First-principles data

When a-Se$_{65}$Ge$_{29}$Te$_6$ is calculated with r2SCAN meta-GGA (remark: a learned potential made the glass), the low-frequency dielectric constant is 8.992.

When amorphous TiO$_2$-doped ZrO$_2$ (22 mol% TiO$_2$) is calculated with r2SCAN meta-GGA (remark: a learned potential made the glass), the low-frequency dielectric constant is 25.941.

When amorphous Hf54Al19Si19Sr8 oxide is calculated with r2SCAN meta-GGA (remark: a learned potential made the glass), the low-frequency dielectric constant is 13.480.

We ran r2SCAN meta-GGA on a-Se$_{57}$As$_{23}$Sb$_{20}$ (remark: a learned potential made the glass) and found that its low-frequency dielectric constant is 16.409.

When a-SiO$_2$-Y$_2$O$_3$-P$_2$O$_5$ (molar ratio 90.1:6:3.8) is calculated with r2SCAN meta-GGA (remark: a learned potential made the glass), the low-frequency dielectric constant is 4.832.

When amorphous Ge55Ti45 oxide is calculated with r2SCAN meta-GGA (remark: a learned potential made the glass), the low-frequency dielectric constant is 11.823.

We ran r2SCAN meta-GGA on amorphous Ta72Sr28 oxide (remark: a learned potential made the glass) and found that its low-frequency dielectric constant is 18.308.

When amorphous Al78Si22 oxynitride with 8% N is calculated with r2SCAN meta-GGA (remark: a learned potential made the glass), the low-frequency dielectric constant is 7.574.

When amorphous Si74Zn26 oxide is calculated with r2SCAN meta-GGA (remark: a learned potential made the glass), the low-frequency dielectric constant is 5.166.

We ran r2SCAN meta-GGA on a-HfO$_2$-Al$_2$O$_3$-La$_2$O$_3$ (molar ratio 68.4:26.3:5.3) (remark: a learned potential made the glass) and found that its low-frequency dielectric constant is 14.655.

We ran r2SCAN meta-GGA on a-SiO$_2$-GeO$_2$-TiO$_2$-BaO (molar ratio 50:22:22:6) (remark: a learned potential made the glass) and found that its low-frequency dielectric constant is 7.091.

We ran r2SCAN meta-GGA on a-TiO$_2$-Nb$_2$O$_5$ (molar ratio 90.7:9.3) (remark: a learned potential made the glass) and found that its low-frequency dielectric constant is 31.736.